First-principles data

Crystal & Case & Method & Remark & ΔE$_{seg}$ of the lowest-energy segregation site vs. the most stable bulk Ir site (negative = favourable) [eV] \\
\hline
O impurity at the fcc Ir Σ9 (114)[1$\bar{1}$0] symmetric tilt GB & 0.8 solute atoms per nm² & DFT-r2SCAN & this method missed its lab check; a lower structure may exist & -1.52 \\